Calculated properties

At the PBEsol level, Ir_5 on clean β-Mo$_{2}$N(001) (most stable configuration found, no reaction with the surface) (remark: the same calculation in r2SCAN+rVV10 missed its lab check; rests on an intact structure that is metastable against reacting with the surface) shows a per-atom dissociation energy of the supported cluster into isolated adatoms of 0.21 eV, an adatom detachment energy (one atom, final state an isolated adatom) of 0.47 eV, a formation energy per atom relative to the bulk metal of 0.95 eV, a mean adsorption energy per atom relative to free atoms (positive = exothermic) of 7.42 eV and a fragmentation energy into adsorbed clusters of 3 and 2 atoms of 1.68 eV. At the r2SCAN+rVV10 level, Cu_5 cluster on the bare buckled-dimer Si(100) surface in its p(2×2) cell (most stable configuration found, no reaction with the surface) (remark: this method missed its lab check; rests on an intact structure that is metastable against reacting with the surface) shows a per-atom dissociation energy of the supported cluster into isolated adatoms of 0.25 eV, a formation energy per atom relative to the bulk metal of 0.45 eV, a mean adsorption energy per atom relative to free atoms (positive = exothermic) of 3.68 eV and a fragmentation energy into adsorbed clusters of 3 and 2 atoms of 0.42 eV.